Computed values

Mn4CoNi3 (Fmm2) by BLYP (remark: not the ground state; doubtful: it includes the strain energy of another functional's geometry) → energy of mixing ΔE_mix (reference states: MnCo and MnNi, both in space group Pmma) 10.17 meV atom⁻¹